- indium gallium zinc oxide InGaZnO4 (P2/m), Mn-for-Ga substitution (MnGa), Ga and Zn ordered in rows, charge -1, spin 5/2, about Cs symmetry, nucleus: Zn with 4 O at 1.93 to 2.01 Å, 3.33 Å from the atom with the most spin, mean of 2 alike: HSE06 (remark: the isotropic part lacks core polarization) zinc-67 hyperfine interaction along the principal axis of weakest coupling 0.75 MHz, intermediate-magnitude principal value of the ⁶⁷Zn hyperfine tensor 0.93 MHz, ⁶⁷Zn HFC tensor eigenvalue of greatest magnitude 1.23 MHz